Formula, Symmetry, Case, Functional, Remark, Result
Rh3Pt4As8P6, P21/c, "(100) surface, slab: large", r²SCAN, -, NH3 adsorption energy using the regularized-restored SCAN (r²SCAN) functional -1.01 eV
K2SnO3, Pnma, -, HSE06, -, computed band-gap energy 3.94 eV
Ga2Cu2Si3P4S4, P-4, -, HSE06, -, formation energy -0.49 eV/atom
Zn9Ni3Zr, C2/m, -, r²SCAN, -, modulus of elasticity in shear 65 GPa; Young's modulus 166 GPa
Bi8Ba7GeCl40, P2, -, HSEsol, -, formation energy -1.62 eV/atom
ZrTiIn2, I4/mmm, -, r²SCAN, -, crystallographic density Dx 7.43 g cm⁻³; ΔE vs. competing phases 16 meV per atom; energy of cohesion 4.14 eV/atom; electronic DOS g(EF) 0.59 per eV per atom
YBi3S6, R-3m, -, r2SCAN+rVV10, -, formation energy -0.89 eV/atom
PtNiO3, P2_1/c, -, r2SCAN+U, -, volume per atom 10.2 Å3/atom
TiHf2Ge2, P4/mbm, -, r²SCAN, -, magnetic moment per atom 0.00 μ_B/atom
Ga2Ca6As2Se5, R-3m, -, DD-r2SCANH with spin-orbit coupling, -, computed band-gap energy 1.36 eV
Li2VF6, P42/mnm, -, r2SCAN+rVV10, -, crystallographic density Dx 3.25 g cm⁻³; ΔE vs. competing phases -40 meV per atom; energy of cohesion 4.74 eV/atom
Sr2BaCsGe4(001) surface, Pmmn, -, r²SCAN, -, surface energy σ 0.07 J/m^2
WUC2(111) surface, Pnma, -, RPBE, -, RPBE adsorption energy of H -0.54 eV
Gd2NaO2, I4/mmm, -, r2SCAN+rVV10, -, volume per atom 25.3 Å3/atom
LaSCl, R-3m, -, r2SCAN+rVV10, -, magnetic moment per atom 0.00 μ_B/atom
Ac4TeSeS4, P-3m1, bromine on the sulfur site (BrS), a hydrogen-like model (on r2SCAN+rVV10's band mass), a hydrogen-like estimate, depth of the deepest CTL from the closest band edge (HSE06 hybrid functional) 0.04 eV; EC − ED for Br (HSE06) 0.04 eV